DFT results

[r2SCAN+rVV10] clean (0001) facet of Ru, C6H6 adsorbed, in-plane cell area 1.01 nm²: Δμ per cell on adsorption (positive for positive end outward) = 0.56 e Å, ΔΦ = -1.04 eV, zero-point vibrational energy correction to E_ads = -0.08 eV, adsorption entropy from harmonic vibrational frequencies at 250 °C and 1 bar = -166 J/(mol K)
[CCSD(T)//ωB97X-D3(BJ)] gas-phase dissociative ionization e⁻ + SiH(OEt)2 → Si(OEt)2 + H⁺ + 2 e⁻ (remark: not checked against measurements): thermodynamic threshold (T = 0 K) = 15.29 eV